Simulation summary

[r2SCAN+rVV10] ZnO(10-10) (wurtzite), fluorinated, 11.9 F per square nanometre, Cl atom (in Cl3Si; bonded to Si; one of 3 alike) of reacted SiCl4 (split into Cl3Si (on O) and Cl (on Zn)), 0.75 nm⁻² coverage (remark: the surface is metastable, as it has a lower form; other products may be lower): Cl–Si bond length = 2.04 Å, Δz above the uppermost heavy atom of the adsorbate-free surface = 0.7 Å